Simulation summary

rev-vdW-DF2 run on NbCr2Se5S in Cm, no. 8, +1% uniaxial strain along [010] finished: average volume per atom = 20.2 Å³/atom